Computed values

Calculations on a surface Ga atom (bonded to 3 O, and to N of the adsorbate; 1.0 Å below the adsorbate-free surface's top heavy atom) beside the adsorbed product of the step O-H* + O-Zr(NMe2)3* → (O)2Zr(NMe2)2* + HNMe2 (earlier: Zr(NMe2)4 binds at O-H and loses NMe2 as HNMe2) on am-InGaZnO4 with a surface OH concentration of 6.9 per nm² (surface coverage 0.86 nm⁻²) with r2SCAN+rVV10 (remark: one small patch, and a learned potential made the glass; the surface is metastable, as it has a lower form; the product may have lower forms) yield a shortest Ga–O bond length of 1.85 Å, a largest bonded Ga–O distance of 1.91 Å and a r(Ga_surf–N_ads) of 1.91 Å.